Calculated properties

orthorhombic NaClO4 (space group Cmcm) by r2SCAN meta-GGA -> formation energy from the elements -0.7 eV per atom [measured: formation enthalpy = -0.6526 eV/atom (orthorhombic, 298 K)]
Ni3CdBiS2 (space group R-3m) by r2SCAN meta-GGA -> formation energy from the elements -0.4 eV per atom
TaGe2 (space group P6222) by r2SCAN+rVV10 -> formation energy from the elements -0.2 eV per atom
KPaO3 (space group P4/mbm) by r2SCAN meta-GGA -> formation energy from the elements -3.4 eV per atom
Cd3Ga4MoO12 (space group Ia-3) by r2SCAN meta-GGA -> formation energy from the elements -1.8 eV per atom
YbPdPb (space group P-62m) by r2SCAN meta-GGA -> formation energy from the elements -0.7 eV per atom
LiCdSn4 (space group P4/mmm) by r2SCAN meta-GGA -> formation energy from the elements 0.1 eV per atom
HfZrN2 (space group P63/mmc) by r2SCAN meta-GGA -> formation energy from the elements -1.9 eV per atom
Zr2NS2Cl (space group P-3m1) by r2SCAN+rVV10 -> formation energy from the elements -2.0 eV per atom
LiTlBeCl6 (space group P1) by r2SCAN+rVV10 -> formation energy from the elements -1.4 eV per atom
Li2BeH4 (space group Pna21), without spin polarization by r2SCAN meta-GGA -> formation energy from the elements -0.3 eV per atom
RbF·H2O (space group Pnma) by r2SCAN meta-GGA -> formation energy from the elements -1.8 eV per atom
In2GaPS2 (space group P3m1) by r2SCAN+rVV10 -> formation energy from the elements -0.6 eV per atom
Cs2MgSnH6 (space group Fm-3m) by HSE06 hybrid DFT -> formation energy from the elements 0.0 eV per atom
TiO(OH)2 (space group Ima2) by r2SCAN+rVV10 -> formation energy from the elements -2.2 eV per atom
AgTh3AsO5 (space group P4/nmm) by r2SCAN meta-GGA -> formation energy from the elements -3.3 eV per atom
Yb3AuHg2Cd3 (space group P-62m) by r2SCAN meta-GGA -> formation energy from the elements -0.5 eV per atom
GaGeS (space group R-3m) by r2SCAN+rVV10 -> formation energy from the elements -0.5 eV per atom
LuCd2 (space group P6/mmm) by r2SCAN meta-GGA -> formation energy from the elements -0.3 eV per atom
NaBiTi2O6 (space group P4mm) by r2SCAN meta-GGA -> formation energy from the elements -2.6 eV per atom
CaCuSb2 (space group P4/nmm) by r2SCAN+rVV10 -> formation energy from the elements -0.6 eV per atom
InGaO3 (space group Pna21) by HSE06 hybrid DFT -> formation energy from the elements -1.8 eV per atom
BiF3 (space group P63/mmc) by r2SCAN+rVV10 -> formation energy from the elements -2.6 eV per atom [measured: BiF3 (phase not stated): formation enthalpy = -2.29 eV/atom (298 K)]
YCuOSe (space group P4/nmm) by DFT-LDA -> formation energy from the elements -2.1 eV per atom
La2LuAl (space group P4/mmm) by r2SCAN meta-GGA -> formation energy from the elements -0.2 eV per atom
CaNiN (space group P-6m2) by r2SCAN meta-GGA -> formation energy from the elements -0.6 eV per atom
Y2PbC (space group P63/mmc) by r2SCAN+rVV10 -> formation energy from the elements -0.7 eV per atom
Na2MgP (space group P4/nmm) by DFT (PBEsol) -> formation energy from the elements -0.4 eV per atom
BaAuSb (space group P63/mmc) by r2SCAN+rVV10 -> formation energy from the elements -1.1 eV per atom
LiSnSe2 (space group I41/amd) by r2SCAN+rVV10 -> formation energy from the elements -0.8 eV per atom
RbBiTi2O6 (space group Amm2) by r2SCAN meta-GGA -> formation energy from the elements -2.7 eV per atom
TlBi3O4Br2 (space group Amm2) by r2SCAN meta-GGA -> formation energy from the elements -1.2 eV per atom